First-principles data

With r2SCAN meta-GGA, we obtain for a Ga-for-Si substitution (Ga_Si) (site 1 of 4) in triclinic Sn4Si4C3Ge5 in P1 (1 in 8) a mean density of states in a window of roughly ±0.4 eV centred on E_F of 0.091 states/eV per atom. With HSE06 hybrid DFT, we obtain for orthorhombic lanthanum titanium trioxide a mean density of states in a window of roughly ±0.4 eV centred on E_F of 0.342 states/eV per atom. Calculations on a neutral Zr-on-Ir antisite in Zr3IrN in Cmcm (30-atom cell) with DFT (PBEsol) yield a mean density of states in a window of roughly ±0.4 eV centred on E_F of 0.671 states/eV per atom. With DFT (PBEsol), we obtain for a neutral In vacancy (V_In) (next to 3 As and 1 Sb) in rhombohedral In4NAs2Sb in R3m (32-atom cell) a mean density of states in a window of roughly ±0.4 eV centred on E_F of 0.296 states/eV per atom. With r2SCAN meta-GGA, we obtain for an Ir-for-Hf substitution (Ir_Hf) in tetragonal Co2HfSi2 in I4/mmm (20% Ir) a mean density of states in a window of roughly ±0.4 eV centred on E_F of 0.500 states/eV per atom. With DFT (PBEsol), we obtain for tetragonal BaPtAl6 in P4/mmm a mean density of states in a window of roughly ±0.4 eV centred on E_F of 0.284 states/eV per atom. Calculations on a neutral Pd vacancy (next to 8 Pd and 4 Ti) in TiMnPd6 in P4/mmm (32-atom cell) with r2SCAN meta-GGA yield a mean density of states in a window of roughly ±0.4 eV centred on E_F of 0.660 states/eV per atom, a DOS spin polarization near E_F of 0.27 %, a total spin moment per cell of 18.42 Bohr magnetons and a highest spin magnetic moment among all atomic sites of 4.216 Bohr magnetons. Calculations on a neutral Ti vacancy (V_Ti) (10-fold site) in orthorhombic Ti3Ir2Si3 in Cmcm (48-atom cell) with r2SCAN meta-GGA yield a mean density of states in a window of roughly ±0.4 eV centred on E_F of 0.619 states/eV per atom. With r2SCAN meta-GGA, we obtain for orthorhombic Sr5Ga2Sb in Fmmm a mean density of states in a window of roughly ±0.4 eV centred on E_F of 0.806 states/eV per atom. With N12, we obtain for a neutral Ru vacancy (V_Ru) in monoclinic RuCuAl6 in P2/m (32-atom cell) a mean density of states in a window of roughly ±0.4 eV centred on E_F of 0.420 states/eV per atom. Calculations on a Sn-for-Ir substitution (Sn_Ir) in hexagonal IrAl3 in P63/mmc (5.56% Sn) with HSE06 hybrid DFT (remark: doubtful: the cell isn't fully relaxed) yield a mean density of states in a window of roughly ±0.4 eV centred on E_F of 0.167 states/eV per atom. With r2SCAN meta-GGA, we obtain for Au substituting for Ir in ZrIr2Cu in P4/mmm (12.5% Au) a mean density of states in a window of roughly ±0.4 eV centred on E_F of 0.475 states/eV per atom.